Computed values

tetragonal Pt6InSb (space group P4/mmm, no. 123), using the Ni6InSb cell parameters by DFT (r2SCAN) => N(E) within ~0.2 eV of EF 0.252 states/eV per atom
A15 Nb3Au, biaxially strained by +3% in the (111) plane, cell otherwise fixed by DFT (PBEsol) => N(E) within ~0.2 eV of EF 1.508 states/eV per atom, strain-induced change in total energy 36.90 meV atom⁻¹, half-trace of the in-plane stress tensor (compression negative) 11.19 GPa